DFT results

Calculations on Au<sub>2</sub>CuCsS<sub>2</sub> (space group Cmcm, #63) with DFT-HSE06 yield a calculated band gap of 2.95 eV.
With r2SCAN+U, we obtain for TcMnI<sub>3</sub>Br<sub>3</sub> (space group P1, #1) a largest atom-resolved magnetic moment of 4.52 μ_B, a μ<sub>0M</sub> of 0.00 T and a magnetic energy difference ΔE = E<sub>other</sub> − E<sub>FM</sub> (lowest-energy other order) of -14.1 meV per magnetic atom.
With r2SCANh, we obtain for CaSrBaP<sub>2</sub> (space group Cmc2<sub>1</sub>, #36) a calculated band gap of 1.94 eV.
With DFT-r2SCAN, we obtain for PtGd<sub>2</sub>As<sub>2</sub> (space group P6<sub>3</sub>/mmc, #194) a largest atom-resolved magnetic moment of 7.04 μ_B, a μ<sub>0M</sub> of 0.73 T, a magnitude of the spin polarization at the Fermi level of 31 % and a magnetic energy difference ΔE = E<sub>other</sub> − E<sub>FM</sub> (lowest-energy other order) of -1 meV per magnetic atom.
Calculations on potassium nickel(IV) periodate (space group P-6c2, #188) (without spin polarization) with DFT-PBE yield a mass density of 3.93 g/cm3 and a cohesive energy E<sub>c</sub> of 3.59 eV/atom.
Calculations on TcLi<sub>2</sub>Cl<sub>6</sub> (space group P-31m, #162) with DFT-HSE06 yield a calculated band gap of 2.77 eV.
Calculations on Co<sub>2</sub>LaNaO<sub>6</sub> (space group I222, #23) with DFT-r2SCAN yield a mass density of 5.89 g/cm3, an energy above the lowest-energy combination of other phases of 139 meV atom⁻¹, a cohesive energy E<sub>c</sub> of 4.97 eV/atom and a D(E<sub>F</sub>) of 0.25 per eV per atom.
With DFT-r2SCAN, we obtain for lithium hexafluoromanganate(IV) (space group I4<sub>1</sub>/amd, #141) (remark: the magnetic order is undecided) a net magnetic moment μ of 0.00 μ_B/atom.
Calculations on TiSrLi<sub>2</sub>O<sub>4</sub> (space group I-42m, #121) with DFT-HSE06 yield a calculated minimum vertical gap between the valence and conduction bands of 6.51 eV.
With HSEsol, we obtain for AlSi4C4N (space group P3m1) a heat of formation of -0.55 eV/atom.
With r2SCAN+U, we obtain for BiNiO(AsO4) (space group P-1) a largest atom-resolved magnetic moment of 1.71 μ_B, a μ<sub>0M</sub> of 0.00 T and a magnetic energy difference ΔE = E<sub>other</sub> − E<sub>FM</sub> (lowest-energy other order) of -4 meV per magnetic atom.
Calculations on SnY (space group Cmcm, #63) (compare: elements) with DFT-PBEsol yield a PBEsol equilibrium volume of 26.58 A^3/atom and a PBEsol formation enthalpy ΔH<sub>f</sub> at 0 K of -0.836 eV/atom.
With DFT-r2SCAN, we obtain for OsRhS<sub>3</sub> (space group R32, #155) a shear modulus G of 83 GPa and a Young's modulus E of 213 GPa.
Calculations on Sc3Os3Cu2Be (space group Imma) with DFT-r2SCAN yield a mean atomic volume of 15.2 A^3/atom.
Calculations on Y<sub>2</sub>SeS (space group R-3m, #166) with DFT-PBE yield a mean atomic volume of 22.6 A^3/atom.
Calculations on MnLiF<sub>4</sub> (space group P2<sub>1</sub>/c, #14) with DFT-r2SCAN yield a mass density of 3.51 g/cm3, an energy above the lowest-energy combination of other phases of -15 meV atom⁻¹ and a cohesive energy E<sub>c</sub> of 4.37 eV/atom.